Simulation summary

crystal & case & method & remark & result \\
\hline
gas-phase reaction WOI2 → WOI + I & - & RPBE//PBE0-D3(BJ) & not checked against measurements & reaction enthalpy Δ$_{r}$H at T = 298 K 298.1 kJ/mol \\
the gas-phase reaction Zr(NMe2)3(NEtMe) → ZrH(NMe2)3 + MeN=CHMe & - & ωB97M-V//PBE0-D3(BJ) & not checked against measurements & reaction enthalpy ΔH$_{r}$ at T = 298 K 169.6 kJ/mol; reaction Gibbs free energy at 298 K and 1 bar 119 kJ/mol; reaction Gibbs free energy at 500 K and 1 bar 82 kJ/mol; reaction Gibbs free energy at 700 K and 1 bar 45 kJ/mol \\
gas-phase protolysis CoCp(CO)2 + N2H4 → Co(NH2NH)(CO)2 + CpH & - & CCSD(T)//ωB97X-D3(BJ) & the same calculation in ωB97M-V missed its lab check on transition metals' reaction enthalpies; a large T1 diagnostic & enthalpy change of the reaction at 298 K 121.5 kJ/mol \\
the gas-phase reaction Ru(dmbd)(CO)3 → Ru(dmbd)(CO)2 + CO & dmbd: 2,3-dimethylbutadiene & optB88-vdW//PBE0-D3(BJ) & the same calculation in ωB97M-V missed its lab check & reaction enthalpy Δ$_{r}$H at T = 298 K 175.4 kJ/mol \\
the gas-phase reaction Fe(iPr-amd)2 + HF → FeF(iPr-amd) + HiPr-amd & iPr-amd: N,N'-diisopropylacetamidinato & r²SCAN-D4//PBE0-D3(BJ) & not checked against measurements & reaction enthalpy ΔH$_{r}$ at T = 298 K -10.0 kJ/mol \\
gas-phase reaction GeCl3(NEtMe) → GeCl3(NHMe) + C2H4 & - & PBE0-D3(BJ) & not checked against measurements & reaction enthalpy ΔH$_{r}$ at T = 298 K 93.4 kJ/mol; reaction entropy at 298 K and 1 bar 169 J/(mol K) \\
gas-phase reaction Al(N(CH3)2)(CH3)2 → Al(CH3N)(CH3)2 + CH3 & - & RPBE//PBE0-D3(BJ) & not checked against measurements & reaction enthalpy Δ$_{r}$H at T = 298 K 312.5 kJ/mol \\
gas-phase reaction SiF(CH3)3 → C2H6 + SiFCH3 & - & optB88-vdW//PBE0-D3(BJ) & not checked against measurements & reaction enthalpy Δ$_{r}$H at T = 298 K 234.9 kJ/mol \\
gas-phase reaction Ta(NEt)Et3 → Ta(NEt)HEt2 + C2H4 & - & ωB97M-V//PBE0-D3(BJ) & not checked against measurements & reaction enthalpy ΔH$_{r}$ at T = 298 K 119.2 kJ/mol; reaction Gibbs free energy at 298 K and 1 bar 78 kJ/mol; reaction Gibbs free energy at 500 K and 1 bar 48 kJ/mol; reaction Gibbs free energy at 700 K and 1 bar 17 kJ/mol \\
the gas-phase reaction CH3CN → CH2CN + H & - & optB88-vdW//PBE0-D3(BJ) & - & reaction enthalpy Δ$_{r}$H at T = 298 K 386.4 kJ/mol \\
the gas-phase reaction WF6 + cyclo[OSiH2OSiH2] → W(OSiH2OSiH2F)F5 & second reactant: a molecular model of a siloxane ring of two Si; surface modeled: silica & r²SCAN-D4//ωB97X-D3(BJ) & not checked against measurements & enthalpy change of the reaction at 298 K -173.7 kJ/mol \\
gas-phase reaction Bi(OEt)3 + NH3 → Bi(NH2)(OEt)2 + EtOH & - & ωB97M(2)//PBE0-D3(BJ) & not checked against measurements & reaction enthalpy ΔH$_{r}$ at T = 298 K 38.4 kJ/mol \\
the gas-phase reaction CH3N(CH3)CH2CH2NCH2 → HN(CH3)2 + CH2CHNCH2 & - & RPBE//PBE0-D3(BJ) & not checked against measurements & reaction enthalpy Δ$_{r}$H at T = 298 K 19.2 kJ/mol \\
gas-phase reaction SiMe3(iPr) → SiHMe3 + propene & - & PBE0-D3(BJ) & not checked against measurements & reaction enthalpy ΔH$_{r}$ at T = 298 K 124.3 kJ/mol; reaction entropy at 298 K and 1 bar 165 J/(mol K) \\
the gas-phase ligand exchange TiBr4 + Zn(C2H5)2 → Ti(C2H5)Br3 + Zn(C2H5)Br & - & ωB97M-V//ωB97X-D3(BJ) & not checked against measurements & enthalpy change of the reaction at 298 K -41.2 kJ/mol; Gibbs free energy of reaction at 100 °C and 1 bar -48.1 kJ/mol; Gibbs free energy of reaction at 200 °C and 1 bar -50.3 kJ/mol; Gibbs free energy of reaction at 300 °C and 1 bar -52.5 kJ/mol; Gibbs free energy of reaction at 400 °C and 1 bar -54.8 kJ/mol \\
exchange reaction BBr$_{3}$(g) + Al(CH$_{3}$)$_{3}$(g) → BBr$_{2}$CH$_{3}$(g) + Al(CH$_{3}$)$_{2}$Br(g) & - & CCSD(T)//ωB97X-D3(BJ) & not checked against measurements & enthalpy change of the reaction at 298 K -123.4 kJ/mol \\